| Crystal | Space group | Case | Method | Remark | Result |
|---|---|---|---|---|---|
| Al | Fm-3m | Cu on Al's site at the coherent twin boundary on (111), relative to its site in the bulk | r²SCAN (VASP) | not checked against measurements | segregation energy in a hexagonally stacked layer 0.0 Å from the fault centre 0.015 eV; site energy at 2.3 Å from the fault center (cubic stacking) 0.039 eV; site energy at 4.6 Å from the fault center (cubic stacking) -0.012 eV; site energy at 6.9 Å from the fault center (cubic stacking) -0.003 eV |
| AlSb | F-43m, #216 | Zn substituting for Al at an intrinsic stacking fault (ISF) on (111), charge q = -1, vs. the same site in the bulk on the polar fault's lower-energy side | HSE06 on r²SCAN geometries (VASP) | not checked against measurements; uncertain by about 0.005 eV from the potential step across the fault | site energy at 0.5 Å from the fault center toward the cation face (hexagonal stacking) 0.010 eV; relative defect energy ΔE at a hexagonal (h) site 3.1 Å from the fault mid-plane towards the anion-polar face 0.003 eV |